DFT results

r2SCAN meta-GGA run on La2Ni4BiAs3 (#115) finished: bare Drude plasma energy = 3.36 eV, unscreened plasma energy (minimum over polarisation directions) = 2.76 eV, lowest plasmon excitation energy = 14.98 eV, solar absorptance of an opaque sample = 47 %, VLT (10 nm film) = 29 %, spectral width of the hyperbolic regime = 0.00 eV
r2SCAN meta-GGA run on HfTi2Zn (#123) finished: bare Drude plasma energy = 2.56 eV, unscreened plasma energy (minimum over polarisation directions) = 2.25 eV, lowest plasmon excitation energy = 6.65 eV, plasmonic FOM (−Re ε/Im ε) at 633 nm = 0.18, solar absorptance of an opaque sample = 40 %, VLT (10 nm film) = 22 %